r2SCAN meta-GGA gives Sb substituting for Cu at the Σ5 (210)[001] symmetric tilt grain boundary in fcc Cu (one Sb atom per 0.14 nm² of boundary, pulled along its normal at 0 K with the lateral lattice held, 30-site bicrystal 3.6 Å across at its narrowest with boundaries 12 Å apart) (remark: not checked against measurements) a segregation-induced change in ideal GB tensile strength relative to the clean GB of -28.6 %. RPBE predicts that Hg substituting for Al at the Σ7 (321)[-111] symmetric tilt grain boundary in fcc Al (one Hg atom per 0.30 nm² of boundary, pulled along its normal at 0 K with the lateral lattice held, 52-site bicrystal 4.9 Å across at its narrowest with boundaries 14 Å apart) (remark: not checked against measurements; the boundary with Hg gave way in part first, so it may depend much on the loading steps) has a segregation-induced change in ideal GB tensile strength relative to the clean GB of -35.4 %.